Calculated properties

Compound  Case  Method  Remark  Result
free-standing (100) slab of polar orthorhombic (Pca21) Hf0.5Zr0.5O2 with 7 cation layers  polar axis c, Hf and Zr in alternate planes, bare  r²SCAN+rVV10  not checked against measurements  mean cation–O bond length for 2-coordinate O on the positively polarized surface 2.02 Å; average Bader charge of 2-fold coordinated O on the positive polar surface -1.27 e; mean cation–O bond length for 3-coordinate O on the positively polarized surface 2.08 Å; average Bader charge of 3-fold coordinated O on the positive polar surface -1.31 e; mean cation–O bond length for 4-coordinate O on the positively polarized surface 2.23 Å; average Bader charge of 4-fold coordinated O on the positive polar surface -1.34 e
a free-standing (001) film of 8 cation layers cut from non-polar orthorhombic (Pbcn) ZrO2  indexed on a 5.0 × 5.6 × 5.2 Å cell, bare  r²SCAN+rVV10  not checked against measurements; the Pbcn crystal isn't quite a minimum; the film left that phase as it relaxed, and what it became depends on the search  avg. bond length of surface O (CN = 2) 1.98 Å; average net atomic charge (Bader) of surface oxygen with 2 cation neighbors -1.21 e; avg. bond length of surface O (CN = 4) 2.28 Å; average net atomic charge (Bader) of surface oxygen with 4 cation neighbors -1.39 e
substrate-free HfO2 film 3 cation layers thick, cut parallel to the (011) plane of the monoclinic P21/c crystal  bare  r²SCAN+rVV10  not checked against measurements  average bond length of 2-fold coordinated O at the surface with the higher vacuum level 1.98 Å; mean QTAIM charge of O coordinated by 2 cations at the surface with the higher vacuum level -1.24 e; average bond length of 3-fold coordinated O at the surface with the higher vacuum level 2.11 Å; mean QTAIM charge of O coordinated by 3 cations at the surface with the higher vacuum level -1.32 e